r2SCAN+rVV10 gives C3H3N3O2 (space group P2_1/c, #14) an electron effective mass of 3.30 m0.